Computed values

| compound | space group | case | observed | theory | remark | maximum spin magnetic moment on a single atom [μB] |
|---|---|---|---|---|---|---|
| MnGa2O4 | I-4 | - | MnGa2O4 (cubic, Fd-3m): ordered moment 3.6 μB (for Mn, 4.2 K) | DFT (r2SCAN) | - | 4.244 |
| Li2EuGeS4 | I-42m | (100) face, 16.2 Å film | - | HISS | - | 6.946 |
| LiBa2RuO6 | Fm-3m | (110) face, 5.6 Å film | - | r²SCAN+D3(BJ)-ATM | - | 0.507 |
| NiTeO4 | Imma | (110) face, 4.3 Å film | - | hybrid DFT (HSE06) | not the ground state | 1.712 |
| CrMoCN | P-3m1 | (11-20) face, 6.9 Å film | - | DFT-PBEsol | doubtful: differences from other cells or methods may come from unequal k-meshes, smearings or other settings | 0.962 |
| Ga4VO8 | C2/m | - | - | DFT-PBEsol | - | 0.835 |
| BaCuCoF6 | C2 | (100) face, 8.4 Å film | - | HISS | - | 2.701 |
| MgInVCl6 | P312 | (11-20) face, 9.5 Å film | - | hybrid DFT (HSE06) | - | 1.843 |
| Sn3O4 | P21/c | Ta substituting for Sn (3-fold site), 1 in 12 | - | optB86b-vdW | doubtful: differences from other cells or methods may come from unequal k-meshes, smearings or other settings | 0.414 |
| U2SbN2 | I4/mmm | (101) face, 7.3 Å film | - | HISS | - | 1.577 |
| H4MnPO5F | P-1 | - | - | HLE17 | - | 4.692 |
| K4MnBr6 | R-3c | - | - | r²SCAN+rVV10 | - | 4.633 |